Computed values

AlInMg4Pt2 (P-6m2, #187); DFT (r2SCAN); reflectance (450 nm) 48 %; reflectance (550 nm) 59 %; reflectance (633 nm) 53 %; reflectance (650 nm) 53 %
Co2Pd3 (R-3m); DFT (r2SCAN); reflectance (450 nm) 63 %; reflectance (550 nm) 70 %; reflectance (633 nm) 73 %; reflectance (650 nm) 73 %
PtZnZr (Pnma, #62); DFT (r2SCAN); reflectance (450 nm) 50 %; reflectance (550 nm) 54 %; reflectance (633 nm) 58 %; reflectance (650 nm) 59 %
As4La2Rh3Zn (P-4m2, #115); DFT (r2SCAN); reflectance (450 nm) 41 %; reflectance (550 nm) 43 %; reflectance (633 nm) 41 %; reflectance (650 nm) 42 %
MoRhTa2 (P4/mmm, #123); DFT (r2SCAN); reflectance (450 nm) 57 %; reflectance (550 nm) 63 %; reflectance (633 nm) 58 %; reflectance (650 nm) 58 %
AlBiO6Pt (P-31c, #163); DFT (r2SCAN); reflectance (450 nm) 17 %; reflectance (550 nm) 17 %; reflectance (633 nm) 18 %; reflectance (650 nm) 19 %
NiGeP3 (Cc); DFT (r2SCAN); reflectance (450 nm) 42 %; reflectance (550 nm) 46 %; reflectance (633 nm) 45 %; reflectance (650 nm) 44 %
Al9Pd3Y (R32, #155); DFT (r2SCAN); reflectance (450 nm) 55 %; reflectance (550 nm) 50 %; reflectance (633 nm) 51 %; reflectance (650 nm) 51 %
PtSc2Y (Immm, #71); DFT (r2SCAN); reflectance (450 nm) 50 %; reflectance (550 nm) 54 %; reflectance (633 nm) 55 %; reflectance (650 nm) 55 %
Cu2Ga5Sr (Immm, #71); DFT (r2SCAN); reflectance (450 nm) 70 %; reflectance (550 nm) 69 %; reflectance (633 nm) 68 %; reflectance (650 nm) 67 %
Ag3In4La2Mg (P-4m2, #115); DFT (r2SCAN); reflectance (450 nm) 47 %; reflectance (550 nm) 48 %; reflectance (633 nm) 55 %; reflectance (650 nm) 55 %
Ge2LaPd2Sc (P-3m1, #164); DFT (r2SCAN); reflectance (450 nm) 45 %; reflectance (550 nm) 40 %; reflectance (633 nm) 41 %; reflectance (650 nm) 43 %
AuSbSn2 (R3m, #160); r²SCAN+rVV10; reflectance (450 nm) 73 %; reflectance (550 nm) 73 %; reflectance (633 nm) 76 %; reflectance (650 nm) 76 %
La2MgSn (Fm-3m); DFT (r2SCAN); reflectance (450 nm) 59 %; reflectance (550 nm) 52 %; reflectance (633 nm) 53 %; reflectance (650 nm) 53 %
GeHf2Ni6 (P-3m1, #164); DFT (r2SCAN); reflectance (450 nm) 55 %; reflectance (550 nm) 60 %; reflectance (633 nm) 61 %; reflectance (650 nm) 62 %
Ag3CaIn2 (P6_3/mmc, #194); DFT (r2SCAN); reflectance (450 nm) 73 %; reflectance (550 nm) 71 %; reflectance (633 nm) 66 %; reflectance (650 nm) 66 %
Mg3Rh2Zn (Cmmm, #65); DFT (r2SCAN); reflectance (450 nm) 51 %; reflectance (550 nm) 58 %; reflectance (633 nm) 65 %; reflectance (650 nm) 66 %
Ca2In2Mg2N (I4_1/amd, #141); DFT (r2SCAN); reflectance (450 nm) 54 %; reflectance (550 nm) 55 %; reflectance (633 nm) 58 %; reflectance (650 nm) 57 %
Ir2ZrAl (I4/mmm); DFT (r2SCAN); reflectance (450 nm) 50 %; reflectance (550 nm) 47 %; reflectance (633 nm) 52 %; reflectance (650 nm) 54 %
Ca2MgZn4Ge3 (P-4m2); DFT (r2SCAN); reflectance (450 nm) 52 %; reflectance (550 nm) 51 %; reflectance (633 nm) 51 %; reflectance (650 nm) 51 %
GeNiSi2Sr (I4mm, #107); DFT (r2SCAN); reflectance (450 nm) 56 %; reflectance (550 nm) 51 %; reflectance (633 nm) 49 %; reflectance (650 nm) 49 %
Mg3RuRh2Sn3 (P-62m); DFT (r2SCAN); reflectance (450 nm) 36 %; reflectance (550 nm) 54 %; reflectance (633 nm) 54 %; reflectance (650 nm) 54 %
B2 AlGd; DFT (r2SCAN); reflectance (450 nm) 61 %; reflectance (550 nm) 60 %; reflectance (633 nm) 59 %; reflectance (650 nm) 59 %
PdPt4Sb2 (P4/mmm, #123); DFT (r2SCAN); reflectance (450 nm) 57 %; reflectance (550 nm) 61 %; reflectance (633 nm) 58 %; reflectance (650 nm) 58 %